1. KPrCdZnS4 [P3m1], carriers: electrons: full matrix elements in PBEsol, on HSE06's bands μn computed using full matrix elements 37 cm²/Vs
2. Sb₂SiZn [I-42d, No. 122], carriers: electrons: full matrix elements in PBEsol, on HSE06's bands (remark: not converged) μn computed using full matrix elements 980 cm²/Vs
3. Te₂TlY [R-3m, No. 166], carriers: electrons: full matrix elements in PBEsol, on HSE06's bands μn computed using full matrix elements 36 cm²/Vs
4. ordered Cd₀.₅Zn₀.₅Se₀.₅S₀.₅ [R3m, No. 160]: full matrix elements in PBEsol, on HSE06's bands μn computed using full matrix elements 590 cm²/Vs
5. ordered Hg₀.₂₅Cd₀.₇₅S [P-43m, No. 215]: full matrix elements in PBEsol, on HSE06's bands μn computed using full matrix elements 510 cm²/Vs
6. Ag₃Te₃Y [P-31m, No. 162], carriers: electrons: full matrix elements in PBEsol, on HSE06's bands (remark: not converged) μn computed using full matrix elements 190 cm²/Vs
7. hexagonal GaInO₃: full matrix elements in PBEsol, on HSE06's bands μn computed using full matrix elements 360 cm²/Vs
8. ordered In₀.₅Al₁.₅O₃ [R3, No. 146], carriers: electrons: full matrix elements in PBEsol, on HSE06's bands μn computed using full matrix elements 200 cm²/Vs
9. RbRhTe₂ [P6₃/mmc, No. 194]: full matrix elements in PBEsol, on HSE06's bands μn computed using full matrix elements 450 cm²/Vs
10. BeAl2C2 [I-42d], carriers: electrons: full matrix elements in PBEsol, on HSE06's bands μn computed using full matrix elements 1700 cm²/Vs
11. O₆SnSr₄ [R-3c, No. 167]: full matrix elements in PBEsol, on HSE06's bands μn computed using full matrix elements 83 cm²/Vs
12. ordered AlAs₀.₂P₀.₈ [I-4, No. 82], carriers: electrons: full matrix elements in PBEsol, on HSE06's bands μn computed using full matrix elements 600 cm²/Vs
13. Be₂C₃Si₂ [I-4m2, No. 119], carriers: electrons: full matrix elements in PBEsol, on HSE06's bands μn computed using full matrix elements 1700 cm²/Vs
14. AlTe [R-3m], carriers: electrons: full matrix elements in PBEsol, on HSE06's bands μn computed using full matrix elements 100 cm²/Vs
15. AlSb [F-43m], carriers: electrons: full matrix elements in PBEsol, on HSE06's bands μn computed using full matrix elements 350 cm²/Vs
16. wurtzite BeTe [P63mc], carriers: electrons: full matrix elements in PBEsol, on HSE06's bands μn computed using full matrix elements 210 cm²/Vs
17. rhombohedral Al₄C₃: full matrix elements in PBEsol, on HSE06's bands μn computed using full matrix elements 290 cm²/Vs
18. AgI₂Tl [I4/mcm, No. 140], carriers: electrons: full matrix elements in PBEsol, on HSE06's bands μn computed using full matrix elements 32 cm²/Vs
19. BaSn₂Te₃ [P-3m1, No. 164], carriers: both: full matrix elements in PBEsol, on HSE06's bands μn computed using full matrix elements 220 cm²/Vs, hole mobility μh (full matrix elements) 210 cm²/Vs
20. AsLiO₃ [R3c, No. 161], carriers: electrons: full matrix elements in PBEsol, on HSE06's bands μn computed using full matrix elements 97 cm²/Vs
21. ordered CuIn₀.₅Ga₀.₅O₂ [P-3m1, No. 164]: full matrix elements in PBEsol, on HSE06's bands μn computed using full matrix elements 190 cm²/Vs
22. Zn2GaTaN4 [I-4], carriers: electrons: full matrix elements in PBEsol, on HSE06's bands μn computed using full matrix elements 200 cm²/Vs
23. Ag₃F₇Ge [Cm, No. 8]: full matrix elements in PBEsol, on HSE06's bands μn computed using full matrix elements 15 cm²/Vs, hole mobility μh (full matrix elements) 0.0 cm²/Vs